* CCl3F [Pnma]: PBEsol+D3(BJ) energy of formation -0.79 eV per atom
* Ag2CuPS4 [I-42m]: MACE-MPA-0 (machine-learned potential) energy of formation -0.19 eV per atom
* Sm3VBi5 [P63/mcm]: DFT (PBE) energy of formation -0.53 eV per atom
* Ta2Cu3 [I4/mmm]: OFR2 energy of formation 0.11 eV per atom
* CaAlCuS3 [Cmcm]: DFT (r2SCAN) energy of formation -1.28 eV per atom
* TlPtPO6 [P312]: TM energy of formation -1.20 eV per atom
* YScZn6 [P4/mmm]: DFT (r2SCAN) energy of formation -0.24 eV per atom
* BaSb3 [P21/c]: rMS-RPBEl (remark: doubtful: it includes the strain energy of another functional's geometry) energy of formation -0.49 eV per atom